Computed values

VO(OH)(H<sub>2</sub>O)<sub>4</sub>²⁺ (aq), octahedral coordination, spin singlet / B3LYP-D4/C-PCM with no outer waters / bond length from V to oxo 1.555 Å / bond length from V to hydroxide 1.740 Å / shortest bond length from V to water 2.017 Å / longest bond length from V to water 2.244 Å
water-solvated [VO(OH)<sub>3</sub>] complex, tetrahedral geometry, singlet state / B3LYP-D4/C-PCM with no outer waters / bond length from V to oxo 1.574 Å / bond length from V to hydroxide 1.775 Å